DFT results

According to RPBE ΔSCF on r²SCAN+rVV10 geometries, a C atom (bonded to 3 H and C) of intact adsorbed BuOH on bare Ru(0001) (coverage 0.99 per nm²) (remark: its lab check passed, but had no case like this) has a C 1s binding energy (referenced to the Fermi level, calibrated to one measured line) of 284.44 eV.